Simulation summary

wurtzite InN [P6₃mc, no. 186], Sb_In, charge +2
functional: GGA-PBEsol
remark: the host's gap nearly or wholly closes in this functional
harmonic antimony–nitrogen stretch constant for the 4 closest nitrogen atoms: 11.5 eV/Å²